DFT results

HSE06 predicts that Fr$_{2}$Na$_{3}$I$_{2}$Cl$_{3}$ in Cm has a ΔE$_{mix}$ vs. C2/m Fr$_{2}$Na$_{3}$I$_{5}$ and C2/m Fr$_{2}$Na$_{3}$Cl$_{5}$ of 11.37 meV per atom.